First-principles data

SnS2 in No. 227, In substitutional on Sn by the study of a defect in HSE06 (with r2SCAN's lattice and size correction) => donor level below the CBM (HSE06) 1.40 eV, acceptor transition level of the defect above the valence band maximum (HSE06) 0.76 eV, min(ET − EV, EC − ET) for the deepest defect level in HSE06 0.76 eV
PbBe2SiP4 in No. 82 by a fit to the RPA's screening (on r2SCAN's bands) => inverse screening length 1.25 Å⁻¹
BiSnPd2 in No. 59 by r2SCAN => ρ 10.52 g/cc, formation energy with respect to competing phases 13 meV/atom, atomization energy per atom 3.83 eV/atom, N(EF) 0.47 per eV per atom
Bi2NiNb4 in No. 140 by r2SCAN => ΔHf -0.08 eV/atom
Ba3MgTa2O9 in P-3m1 by a search for hops corrected in HSE06 (with a learned potential, which alone relaxed some or all structures) (remark: here with no correction for the supercell's size) => Em(V_O) for 3D percolation (HSE06) 1.99 eV
Sr2AgScO4 in P4/mmm by LDA => magnetic moment per atom 0.00 μB per atom
(041) LaO3 surface in No. 63 by r2SCAN => specific surface energy 0.73 J/m²
HfBi2 in Pnnm by r2SCAN => G-modulus 41 GPa, Young's modulus 104 GPa
SnIn2CdAs4 in No. 121 by r2SCAN+rVV10 => V/N 28.1 Å3/atom
CuAg2PO4 in No. 1 by HSE06 => calculated VBM–CBM gap 1.72 eV
ZrZn2Sn in P4/mmm by r2SCAN => ΔHf -0.35 eV/atom
In2S3 in No. 169 by the study of doping limits (r2SCAN, against HSE06's band edges) => depth of the n-type pinning level below the bottom of the conduction band -0.08 eV, p-type doping limit relative to the valence band maximum 0.95 eV, lower of the n-type and p-type doping limits -0.08 eV
SrCrO4 in P21/c by a search for surface states (r2SCAN) (remark: may differ on a face or cut of like energy) => calculated band gap narrowing due to unoccupied surface states 0.03 eV, calculated extent of occupied surface states into the band gap 0.12 eV, calculated part of the energy gap Eg taken up by surface states 0.15 eV
CuCsO in No. 63 by an optimally tuned hybrid (PBE-based, with a spin-orbit correction) => calculated Eg^dir − Eg (optimally tuned hybrid) 0.02 eV
(310) Co4Fe5Ge surface in No. 12 by r2SCAN => electron work function 4.42 eV
NbInSr2O6 in No. 87 by r2SCAN => magnetic moment per atom 0.00 μB per atom